Calculated properties

## LaB₇C (space group P-6m2, #187)
DFT-PBEsol results
remark: doubtful: the cell and its end members may not have kept one structure
E_mix (ref. LaC₈ and LaB₈, both P6/mmm): -71.01 meV atom⁻¹

## LaB₄C₄ (space group P-6m2, #187)
DFT-PBEsol results
remark: doubtful: the cell and its end members may not have kept one structure
E_mix (ref. LaC₈ and LaB₈, both P6/mmm): -322.6 meV atom⁻¹